matlockite-type BaFI, (100) surface plane, slab thickness = 6.9 Å by r²SCAN (remark: doubtful: it includes the strain energy of another functional's geometry) -> surface energy 0.39 J/m²
CoTiGeSi (Pmn2_1), (100) surface plane, slab thickness = 3.8 Å by r²SCAN -> surface energy 1.49 J/m²
CoNiCu4 (P3m1), (11-20) surface, 5.0 Å film by PBEsol -> surface energy 2.21 J/m²
IrSc6Sb2 (P-62m), (10-10) surface plane, slab thickness = 6.6 Å by HSE12 (remark: doubtful: it includes the strain energy of another functional's geometry) -> surface energy 0.99 J/m²
TiK2F5 (Immm), (100) surface plane, slab thickness = 4.0 Å by r²SCAN -> surface energy 0.46 J/m²
CdS (P4_2/mnm), (110) surface plane, slab thickness = 12.5 Å by r²SCAN -> surface energy 1.16 J/m²
SrPtGe (P213), (001) surface, 6.6 Å film by r2SCAN+D3(BJ)+SOC -> surface energy 1.26 J/m²
Ta2RuPt (C2/m), (001) surface, 4.8 Å film by PET-OMat-S (machine-learned potential) -> surface energy 1.92 J/m²